Simulation summary

K2Na6Te6Th (space group #148)
functional: r2SCAN+rVV10
crystal density: 3.98 g/cm^3
E_compound − E_competing phases: 17 meV atom⁻¹
cohesive energy per atom: 3.23 eV per atom

CN2Re7 (space group #164)
functional: r2SCAN
net spin moment: 0.0 μB per atom

AgBi4S7 (space group #164)
functional: r2SCAN+rVV10
volume: 25 A^3/atom

L12 CoNi3 (space group #221), (1 1 1) facet
functional: r2SCAN
remark: on (111), next to Co and Ni
r2SCAN energy of H2S fragments coadsorbed on neighboring sites: -1.63 eV

Gd2LuMg2Si3O11N (space group I-4)
functional: r2SCAN
bulk modulus: 169 GPa

CPaSi2V2 (space group #123), (0 0 1) facet
functional: PBEsol
E_vac − EF: 3.2 eV

ordered Rh3Ge0.5Si0.5As (space group #38)
functional: PBEsol
volume: 16 A^3/atom

ordered In0.75Al0.25N (space group #156)
functional: r2SCAN
theoretical smallest direct band-gap energy Eg,dir: 0.60 eV